- bare Mo(110) versus hydroxylated wurtzite ZnO(0001), with 5.6 bridging OH per nm², initial uptake of MoF6 with no inhibitor, precursor partial pressure 10 Pa: transition-state theory on rev-vdW-DF2//r2SCAN+rVV10 (no better than guessing on published processes) (remark: this method missed its lab check on sticking probabilities; first steps on ideal surfaces, not a film's selectivity; this approach missed its lab check on selectivity; uptake on Mo(110) may be too high; uptake on ZnO may be too high) log10 of the ratio of the uptake rate on Mo(110) to that on ZnO at 250 °C 0.0, log10 of the ratio of the uptake rate on Mo(110) to that on ZnO at 400 °C 0.0, log10 of the ratio of the uptake rate on Mo(110) to that on ZnO at 550 °C 0.0